Simulation summary

When Rb2TaBr6 in Fm-3m, no. 225 is calculated with WC, the lowest zone-center optical phonon frequency (negative if imaginary) is 22.21 cm⁻¹.